DFT results

Tl2SiSeS2 (P-1); r²SCAN+rVV10; band gap pressure coefficient -146 meV/GPa; theoretical bandgap volume deformation potential α_V 3.10 eV; theoretical dE_g^dir/d ln V 3.58 eV; incompressibility K 21.2 GPa